formula & symmetry & system & functional & remark & surface energy [J/m²] \\
\hline
Al3P2As & P3m1 & (11-20) surface, 9.8 Å film & r2SCAN meta-GGA & doubtful: it includes the strain energy of another functional's geometry & 0.96 \\
GeSiCSn & P3m1 & (11-20) surface, 3.7 Å film & r2SCAN meta-GGA & doubtful: it includes the strain energy of another functional's geometry & 0.87 \\